Relaxed structures from a DFT study of N on O's site near the interface of Al2O3 on Al0.25Ga0.75N(0001)

They can include metastable forms and reference structures, such as a clean host or a free molecule. Learned potentials proposed many of the starting structures, and made any amorphous part.

A periodic cell (Al142Ga112H8N151O157, charge -1), relaxed in HSE06:
570
Lattice="11.037 11.47 0 -11.92 11.47 0 -0.3357 -0.4538 23.5157" pbc="T T T"
N -8.432 12.356 0.019
N -6.345 14.652 0.047
N 2.528 3.998 0.125
N -0.53 4.794 0.12
N -3.638 5.495 0.079
N 0.798 10.077 0.101
N 3.065 12.366 0.055
N 5.139 14.653 0.062
N 2.088 15.474 0.132
N -0.969 16.262 0.138
N -4.08 16.965 0.076
N 0.356 21.561 0.068
N 0.354 1.682 0.21
N 4.706 6.293 0.212
N -4.561 8.593 0.198
N 6.912 8.595 0.194
N -0.08 13.143 0.216
N -3.197 13.867 0.163
N 8.281 13.868 0.164
N 4.266 17.761 0.219
N 1.728 7.08 0.293
N -1.443 7.84 0.338
N -7.535 9.33 0.261
N 3.937 9.332 0.258
N -2.369 10.922 0.342
N 9.11 10.921 0.334
N -5.39 11.634 0.331
N 6.091 11.637 0.335
N 1.29 18.553 0.293
N -1.886 19.311 0.335
Al -6.747 12.93 0.731
Ga -9.739 13.649 0.728
Ga 1.664 13.63 0.706
Ga -1.379 14.407 0.726
Ga -4.559 15.181 0.691
Ga 6.903 15.191 0.698
Ga -1.005 3.007 0.757
Ga 1.219 5.256 0.809
Ga -1.911 6.002 0.814
Ga -4.943 6.765 0.788
Ga -8.916 10.624 0.762
Ga 2.554 10.638 0.77
Ga -0.508 11.413 0.794
Al 4.725 12.937 0.753
Ga -7.6 15.936 0.771
Ga 3.868 15.927 0.778
Ga 0.779 16.716 0.818
Ga -2.347 17.455 0.818
Ga -5.384 18.232 0.784
Ga -0.968 22.808 0.811
Al 3.479 7.579 0.852
Ga 0.347 8.36 0.873
Ga -2.809 9.105 0.906
Ga 8.66 9.09 0.903
Al -5.815 9.837 0.869
Al 5.654 9.839 0.866
Al -3.633 12.191 0.889
Al 7.837 12.189 0.889
Al 3.041 19.043 0.856
Ga -0.092 19.819 0.857
N -0.967 2.97 2.712
N 4.309 4.491 2.732
N -4.961 6.799 2.746
N 6.516 6.799 2.742
N 3.392 7.561 2.741
N -8.934 10.67 2.725
N 2.547 10.67 2.737
N -6.756 12.865 2.678
N 4.733 12.866 2.696
N -9.772 13.639 2.705
N 1.722 13.647 2.729
N -1.42 14.45 2.724
N -4.531 15.198 2.695
N 6.954 15.197 2.7
N 3.871 15.964 2.741
N 2.951 19.033 2.744
N 1.235 5.3 2.764
N -1.872 6.012 2.772
N 0.387 8.3 2.812
N -2.762 9.088 2.825
N 8.718 9.091 2.821
N -5.826 9.892 2.756
N 5.654 9.891 2.755
N -0.541 11.356 2.776
N 10.943 11.371 2.756
N -3.686 12.154 2.771
N 7.798 12.153 2.769
N 0.794 16.775 2.772
N -2.316 17.487 2.774
N -0.055 19.779 2.8
Ga 2.545 3.976 3.346
Al -5.42 11.655 3.34
Al 6.057 11.654 3.345
Al -8.482 12.401 3.338
Al 2.994 12.407 3.342
Ga -0.08 13.168 3.322
Ga -6.285 14.665 3.321
Ga 5.192 14.666 3.327
Ga 0.36 1.698 3.356
Ga -0.534 4.747 3.383
Ga -3.652 5.504 3.361
Ga 4.747 6.285 3.353
Al 1.677 7.044 3.38
Ga -1.417 7.807 3.387
Ga -4.53 8.579 3.408
Ga 6.946 8.579 3.407
Ga -7.616 9.367 3.35
Ga 3.859 9.37 3.351
Ga 0.798 10.119 3.401
Ga -2.315 10.891 3.394
Ga 9.159 10.889 3.395
Ga -3.184 13.949 3.352
Ga 8.289 13.946 3.357
Ga 2.103 15.44 3.35
Ga -0.978 16.21 3.38
Ga -4.094 16.971 3.359
Ga 4.306 17.753 3.356
Al 1.234 18.513 3.379
Ga -1.858 19.275 3.384
Ga 0.363 21.585 3.399
N -5.405 11.649 5.245
N 6.08 11.647 5.248
N 0.31 1.721 5.316
N -2.697 2.476 5.319
N 2.541 3.975 5.301
N -0.553 4.706 5.346
N -3.67 5.544 5.318
N -6.687 6.316 5.317
N 4.792 6.314 5.314
N 1.664 7.032 5.281
N -1.448 7.837 5.341
N -7.643 9.388 5.303
N 3.838 9.385 5.306
N -10.656 10.128 5.347
N 9.171 10.839 5.35
N -8.519 12.367 5.258
N 2.964 12.365 5.267
N -0.132 13.192 5.311
N -3.144 13.946 5.321
N -6.28 14.684 5.283
N 5.202 14.685 5.289
N 2.101 15.451 5.31
N -0.996 16.18 5.349
N -4.113 17.014 5.316
N 1.22 18.508 5.28
N -1.888 19.309 5.338
N -4.495 8.562 5.362
N 6.986 8.562 5.36
N 0.825 10.124 5.354
N -2.313 10.837 5.355
Ga 2.094 2.192 5.945
Al -0.976 2.958 5.947
Ga -4.066 3.734 5.918
Ga 4.317 4.506 5.89
Ga -1.876 6.026 5.922
Al -4.951 6.807 5.91
Al 6.528 6.805 5.91
Ga -8.053 7.583 5.915
Ga 3.427 7.582 5.916
Ga 0.345 8.328 5.936
Al -2.747 9.087 5.932
Al 8.732 9.085 5.931
Ga -5.849 9.869 5.913
Ga 5.629 9.868 5.914
Al -8.93 10.632 5.925
Al 2.549 10.631 5.925
Ga 7.842 12.15 5.926
Ga -3.637 12.151 5.923
Ga -6.747 12.899 5.9
Ga 4.731 12.899 5.901
Ga 1.648 13.661 5.936
Al -1.417 14.425 5.938
Ga -4.507 15.202 5.916
Ga 3.874 15.977 5.892
Ga 0.778 16.724 5.949
Ga -2.318 17.495 5.92
Ga -0.097 19.797 5.937
Ga -0.091 -0.081 5.962
Ga 1.221 5.253 5.95
Ga -0.533 11.394 5.952
N 4.269 4.497 7.833
N -4.945 6.808 7.8
N 6.532 6.808 7.8
N -2.727 9.098 7.83
N 8.752 9.1 7.83
N -8.913 10.609 7.827
N 2.567 10.607 7.828
N 3.829 15.968 7.836
N -0.057 -0.05 7.922
N 2.058 2.228 7.924
N -0.979 2.905 7.86
N -4.04 3.701 7.872
N 1.251 5.226 7.929
N -1.86 6.011 7.866
N -8.047 7.625 7.871
N 3.432 7.623 7.871
N 0.348 8.315 7.887
N -5.895 9.878 7.863
N 5.585 9.877 7.864
N -0.5 11.42 7.919
N -3.638 12.176 7.886
N 7.843 12.176 7.887
N -6.762 12.917 7.854
N 4.719 12.916 7.855
N 1.616 13.699 7.924
N -1.423 14.377 7.858
N -4.485 15.172 7.872
N 0.808 16.699 7.931
N -2.304 17.484 7.865
N -0.094 19.787 7.888
Ga -6.721 6.3 8.412
Ga 4.757 6.299 8.414
Ga -4.518 8.619 8.437
Ga 6.96 8.619 8.437
Ga -6.294 14.707 8.438
Ga 5.185 14.706 8.436
Al 0.331 1.69 8.542
Al -2.729 2.45 8.457
Al 2.572 3.97 8.478
Ga -0.571 4.719 8.503
Ga -3.638 5.524 8.465
Ga 1.679 7.054 8.505
Ga -1.421 7.794 8.503
Al -7.622 9.38 8.467
Al 3.856 9.38 8.467
Ga -10.669 10.095 8.535
Ga 0.808 10.096 8.53
Ga -2.284 10.887 8.494
Ga 9.195 10.887 8.499
Ga -5.42 11.664 8.5
Ga 6.059 11.663 8.501
Ga -8.525 12.393 8.509
Ga 2.953 12.394 8.505
Al -0.112 13.16 8.536
Al -3.172 13.92 8.455
Al 2.129 15.44 8.475
Ga -1.014 16.188 8.5
Ga -4.08 16.994 8.466
Ga 1.237 18.524 8.506
Ga -1.863 19.264 8.504
N -2.7 2.473 10.34
N -6.708 6.281 10.332
N 4.77 6.279 10.335
N -3.144 13.943 10.34
N 2.653 3.98 10.389
N -3.667 5.537 10.415
N -4.54 8.699 10.372
N 6.939 8.701 10.373
N -7.624 9.416 10.366
N 3.855 9.415 10.365
N -2.263 10.883 10.444
N 9.217 10.885 10.447
N -6.318 14.742 10.376
N 5.163 14.741 10.373
N 2.211 15.452 10.388
N -4.11 17.008 10.417
N 0.305 1.682 10.494
N -0.601 4.699 10.475
N 1.695 7.03 10.48
N -1.416 7.76 10.451
N -10.627 10.045 10.502
N 0.851 10.044 10.498
N -5.46 11.678 10.463
N 6.022 11.678 10.465
N -8.553 12.363 10.481
N 2.927 12.363 10.477
N -0.138 13.153 10.492
N -1.045 16.171 10.474
N 1.254 18.501 10.482
N -1.858 19.231 10.452
Ga -4.074 3.717 10.912
Ga 1.236 5.201 10.887
Ga -4.516 15.187 10.914
Ga 0.792 16.671 10.886
Al -1.019 2.933 11.039
Al 4.383 4.562 10.986
Ga -4.973 6.867 10.956
Ga 6.504 6.869 10.958
Ga -7.981 7.599 10.969
Ga 3.496 7.599 10.968
Ga -2.73 9.108 10.998
Ga 8.748 9.108 10.997
Al -5.884 9.909 10.984
Al 5.593 9.91 10.987
Ga -6.797 12.985 11.026
Ga 4.682 12.985 11.024
Al -1.463 14.404 11.037
Al 3.943 16.033 10.979
Ga 2.085 2.232 11.067
Ga 0.341 8.257 11.142
Al -8.924 10.602 11.111
Al 2.553 10.602 11.105
Ga -3.637 12.159 11.05
Ga 7.842 12.161 11.052
Ga 1.643 13.702 11.059
Ga -0.101 19.726 11.144
Ga -1.939 6.01 11.168
Ga -11.978 11.287 11.182
Ga -0.5 11.287 11.176
Ga -2.382 17.482 11.17
H -3.6 12.185 12.589
H 7.887 12.195 12.592
O 1.164 4.992 12.716
O -4.867 7.345 12.721
O 6.603 7.353 12.722
O -6.14 9.905 12.725
O 5.329 9.911 12.727
O -4.589 14.837 12.747
O 6.893 14.832 12.744
O 4.301 16.234 12.743
O 0.711 16.463 12.716
O -7.59 7.481 12.77
O 3.88 7.481 12.77
O -2.402 8.955 12.819
O -7.187 13.495 12.845
O 4.297 13.493 12.843
O -7.186 16.232 12.753
O -2.847 20.432 12.819
O -1.072 2.975 12.864
O -8.883 10.787 12.909
O 2.589 10.784 12.901
O -1.517 14.448 12.864
O 1.875 2.43 12.989
O -2.467 6.106 13.002
O 0.241 7.873 13.046
O -0.24 10.724 12.982
O 1.438 13.902 12.982
O -2.918 17.586 13.005
O -0.204 19.345 13.046
O -0.678 22.196 12.988
Al -3.309 7.64 13.557
Al -6.232 14.852 13.628
Al 5.251 14.854 13.622
Al -3.759 19.121 13.555
Al -2.722 2.841 13.74
Al 0.508 3.569 13.668
Al -6.144 8.29 13.692
Al 5.324 8.298 13.692
Al -3.167 14.322 13.746
Al 0.07 15.032 13.658
Al 3.996 6.043 13.796
Al 0.84 6.37 13.782
Al -7.307 10.729 13.831
Al 4.16 10.739 13.835
Al 3.559 17.508 13.793
Al 0.395 17.842 13.785
Al -0.897 9.193 13.943
Al -1.341 20.663 13.944
Al -8.598 13.631 13.985
Al 2.885 13.636 13.98
Al -10.338 11.151 14.193
Al 1.14 11.155 14.181
O -0.358 5.34 14.585
O 2.413 6.171 14.648
O -3.233 12.746 14.61
O 8.252 12.745 14.62
O -0.812 16.83 14.592
O 1.974 17.643 14.639
O -4.503 8.559 14.747
Al -2.14 5.696 14.791
O 6.969 8.565 14.751
O -6.377 11.872 14.811
O 5.111 11.868 14.814
O 3.713 15.009 14.834
Al -2.591 17.179 14.796
O -6.366 6.777 14.909
O 5.107 6.783 14.91
O -7.221 9.304 14.866
O 4.244 9.305 14.863
O -7.768 14.993 14.85
O -2.455 3.947 15.039
O -1.879 7.595 14.98
O -8.822 12.159 14.998
O 2.669 12.154 14.98
O 0.003 12.278 15.046
O -2.9 15.429 15.045
O -2.327 19.077 14.984
O 0.441 0.793 15.067
O 0.748 9.654 15.12
O -1.994 10.197 15.111
O 9.481 10.194 15.11
O -5.227 14.38 15.082
O 6.252 14.378 15.079
O 0.309 21.115 15.123
Al -1.748 11.922 15.245
Al 9.728 11.915 15.261
O 0.844 3.343 15.399
Al -4.873 12.551 15.43
Al 6.609 12.553 15.435
O 0.411 14.833 15.387
O -3.952 5.848 15.521
O -4.4 17.324 15.533
Al -3.46 9.536 15.834
Al 8.013 9.541 15.835
Al -4.959 7.236 16.004
Al 6.511 7.242 16.008
Al -3.971 4.136 16.175
Al -4.421 15.61 16.181
Al -0.116 4.73 16.325
Al -0.555 16.223 16.323
Al 2.357 6.348 16.42
O -4.207 11.001 16.395
O 7.281 11.009 16.405
Al -7.405 12.223 16.355
Al 4.081 12.222 16.354
Al 1.924 17.824 16.411
Al 0.112 13.414 16.54
Al 0.552 1.922 16.56
Al -7.44 9.029 16.556
Al 4.027 9.027 16.553
Al -7.568 15.326 16.594
Al 3.918 15.338 16.578
O -8.956 8.104 16.723
O 2.509 8.101 16.726
O -1.61 12.785 16.747
O -1.168 1.282 16.78
O -1.727 5.669 16.791
Al 0.987 9.115 16.77
O -2.172 17.172 16.813
O 0.303 17.632 16.845
Al 0.549 20.573 16.774
O 0.743 6.129 16.863
Al -1.834 7.449 16.908
Al -2.274 18.949 16.907
O -3.488 8.163 16.968
O -5.765 12.796 17.029
O 5.721 12.8 17.033
O -3.934 19.645 16.975
O -8.1 13.732 17.146
O 3.392 13.742 17.116
O -6.162 7.946 17.22
O 5.306 7.944 17.223
O -5.99 15.884 17.235
O 5.497 15.892 17.222
O 3.269 5.113 17.288
O -0.673 8.753 17.285
O -7.522 10.659 17.298
O 3.957 10.656 17.286
O 2.834 16.589 17.277
O -1.115 20.254 17.3
O -0.64 14.893 17.54
O -0.201 3.404 17.555
O -2.984 3.697 17.663
O -3.427 15.183 17.661
Al -4.752 11.745 17.921
Al 6.726 11.749 17.93
Al -2.3 13.868 17.939
Al -1.865 2.379 17.956
O -10.416 12.787 18
O 1.081 12.812 17.959
O -9.915 9.799 18.363
O 1.55 9.815 18.36
Al -2.398 5.235 18.559
O -3.428 12.578 18.616
Al -2.843 16.72 18.554
O 8.048 12.568 18.65
O -1.772 7.065 18.833
Al -8.641 13.708 18.831
Al 2.829 13.707 18.794
Al -6.411 7.586 18.944
Al 5.049 7.592 18.949
Al -1.192 9.246 18.941
O -2.197 18.607 18.861
Al 5.446 16.018 19.045
Al -1.65 20.666 18.982
O -5.575 10.708 19.091
O 5.896 10.704 19.087
O -0.667 10.958 19.058
Al -10.404 11.379 19.103
Al 1.059 11.418 19.079
Al -6.034 16.023 19.059
O 2.106 3.59 19.218
Al 2.916 5.226 19.249
O -2.801 10.004 19.216
O 8.675 10.015 19.224
Al -7.395 10.568 19.217
Al 4.071 10.582 19.212
O 1.668 15.064 19.196
O -1.08 22.383 19.193
Al 0.277 3.357 19.34
O 4.639 5.924 19.302
O -7.739 8.731 19.26
O 3.722 8.739 19.26
Al -0.167 14.857 19.333
Al 2.487 16.688 19.251
O 4.208 17.392 19.293
O 1.673 6.567 19.36
O 2.977 12.009 19.431
O 1.24 18.033 19.354
O -0.924 2.055 19.484
O -0.836 4.829 19.503
Al 1.915 8.379 19.524
Al -2.087 11.874 19.55
O -8.522 11.993 19.473
O -1.366 13.547 19.471
O -7.131 14.667 19.538
O 4.346 14.673 19.522
O -1.279 16.333 19.459
Al 1.5 19.833 19.53
O -3.954 5.107 19.578
Al 9.4 11.855 19.572
O -4.394 16.594 19.575
Al -0.204 6.574 19.686
Al -4.372 9.609 19.745
Al 7.098 9.605 19.734
Al -0.633 18.042 19.699
O -4.996 8.021 19.818
O 6.474 8.018 19.815
O 0.083 8.421 19.928
O -0.325 19.896 19.964
O -10.338 11.12 21.021
N 1.026 11.25 21.061
O 0.543 3.523 21.223
O 3.037 5.04 21.178
O -7.501 10.526 21.193
O 3.952 10.541 21.19
O -5.198 13.497 21.229
O 6.266 13.479 21.231
O 0.112 15.051 21.197
O 2.603 16.51 21.175
O -9.433 8.586 21.349
O 2.019 8.618 21.334
O -2.667 11.986 21.261
O 8.838 11.994 21.297
O -8.519 13.671 21.428
O 2.98 13.692 21.442
Al -6.693 14.332 21.433
Al 4.776 14.332 21.422
O -6.136 16.16 21.426
O 5.343 16.152 21.434
O -2.551 3.764 21.485
Al -3.898 5.042 21.52
O -0.681 6.285 21.453
O -4.243 9.67 21.511
O 7.222 9.674 21.504
H 0.334 11.892 21.462
O -2.983 15.243 21.483
Al -4.333 16.512 21.522
O -1.127 17.749 21.457
O -3.471 6.838 21.612
O -6.664 7.555 21.608
O 4.798 7.566 21.603
O -1.464 9.191 21.642
Al -8.741 11.842 21.551
Al 2.738 11.874 21.604
O -3.92 18.315 21.612
O -1.909 20.66 21.629
Al 0.027 20.983 21.631
Al -0.893 4.464 21.714
Al 0.45 9.526 21.678
Al 2.235 3.554 21.756
Al -4.861 7.991 21.769
Al 6.605 7.992 21.764
Al -3.58 13.507 21.788
Al 7.88 13.508 21.784
Al 1.791 15.028 21.771
Al -1.327 15.926 21.758
Al 4.456 5.818 21.86
Al -7.814 8.919 21.911
Al 3.643 8.935 21.906
Al 4.018 17.28 21.87
Al -1.861 7.459 22.027
Al -2.73 10.405 22.042
Al 8.736 10.39 22.031
Al -2.307 18.922 22.024
H 0.012 1.207 22.706
H 1.354 6.654 22.791
H -5.688 11.159 22.823
H 5.775 11.171 22.827
H 0.925 18.116 22.79
